- clean amorphous InGaZnO4, F atom (in ClF2; bonded to Cl) of reacted ClF3 (split into ClF2 (on In and O) and F (on Zn)), adsorbed at an areal density of 0.86/nm²: r2SCAN+rVV10 (remark: one small patch, and a learned potential made the glass; other products may be lower) fluorine–chlorine bond length 1.68 Å, height z (z = 0 at the top heavy atom of the adsorbate-free surface) 1.5 Å